When CH3N(CH3)NH adsorbed on N-terminated ε-TaN(10-11) is calculated with rev-vdW-DF2, the net Bader charge of the adsorbate is -0.56 e, the ΔΦ_ads at an area of 1.12 nm² per adsorbate is -0.92 eV and the highest harmonic vibrational frequency of the adsorbate is 3275 cm⁻¹.